Computed values

[r2SCAN] orthorhombic Zr2Re7N14 (Cmcm): bulk modulus = 233 GPa
[RPBE] MgTiN2 (Pmc21), (010) surface: adsorption energy of H by RPBE = 0.19 eV